Computed values

Formula & Symmetry & Theory & Frequency of the most intense IR-active phonon [cm^-1] & Intensity of the strongest IR band [km/mol] & sum of infrared (IR) band intensities [km/mol] & Wavenumber of the highest-lying longitudinal polar phonon [cm^-1] \\
\hline
monoclinic MnSe2O5 & C2/c & r²SCAN+U and HSE06 & 525 & 1506 & 4770 & 912 \\